Computed values

Q: What does transition-state theory on RPBE//r2SCAN+rVV10 give for the etch step (*O)2SiF2 + MeOH(g) → (*O)SiF2(OCH3) + *OH (MeOH breaking the Si-O back bond) on (0001)-oriented α-quartz (SiO₂) with 9.7 × 10¹⁴ geminal surface hydroxyls per cm² (1.44 nm² cell) (remark: r2SCAN+rVV10 missed its lab check on barriers; a higher saddle may lie on the way)?
A: The log10 of the rate of crossing the barrier in s⁻¹ (from the gas at 1 Torr, per free site, 250 °C) is -12.0, the log10 of the rate of crossing the barrier in s⁻¹ (from the gas at 1 Torr, per free site, 600 °C) is -6.7, the log10 of the rate constant of crossing the barrier in s⁻¹ (from the adsorbed state, 25 °C) is -14.7, the log10 of the rate constant of crossing the barrier in s⁻¹ (from the adsorbed state, 250 °C) is -3.6 and the log10 of the rate constant of crossing the barrier in s⁻¹ (from the adsorbed state, 600 °C) is 2.4.

Q: What does transition-state theory on HSE06-D3(BJ)//r2SCAN+rVV10 with a CCSD(T) cluster correction give for the reaction GeH3SiH3(g) → GeH3* + SiH3* (dissociative adsorption) at two bonded surface atoms (bare Si and bare Si) on otherwise hydrogen-covered (110) surface of silicon (1.25 nm² cell) (remark: r2SCAN+rVV10 missed its lab check on barriers; a lower path may exist)?
A: The log10 of the rate of crossing the barrier in s⁻¹ (from the gas at 1 Torr, per free site, 400 °C) is -1.8, the log10 of the rate of crossing the barrier in s⁻¹ (from the gas at 1 Torr, per free site, 600 °C) is -1.1, the log10 of the rate of crossing the barrier in s⁻¹ (from the gas at 1 Torr, per free site, 800 °C) is -0.6, the log10 of the rate of crossing the barrier in s⁻¹ (from the gas at 1 Torr, per free site, 1000 °C) is -0.2, the log10 of the rate constant of crossing the barrier in s⁻¹ (from the adsorbed state, 400 °C) is 5.7 and the log10 of the rate constant of crossing the barrier in s⁻¹ (from the adsorbed state, 600 °C) is 7.2.